DFT results

monoclinic Ba(ClO3)2·H2O (space group C2/c, #15), electron carriers
functional: r2SCAN + SOC
thermoelectric power at 900 K and a carrier density of 1e+18 cm⁻³: -802 uV/K
thermoelectric power at 900 K and a carrier density of 1e+19 cm⁻³: -604 uV/K
thermoelectric power at 900 K and a carrier density of 1e+20 cm⁻³: -406 uV/K
thermoelectric power at 900 K and a carrier density of 1e+21 cm⁻³: -208 uV/K

InGa2F9 (space group P321), holes
functional: HSE06 + SOC
remark: The holes are so heavy that they may hop rather than move in bands, which the calculation assumes
thermoelectric power at 900 K and a carrier density of 1e+18 cm⁻³: 901 uV/K
thermoelectric power at 900 K and a carrier density of 1e+19 cm⁻³: 703 uV/K
thermoelectric power at 900 K and a carrier density of 1e+20 cm⁻³: 505 uV/K
thermoelectric power at 900 K and a carrier density of 1e+21 cm⁻³: 308 uV/K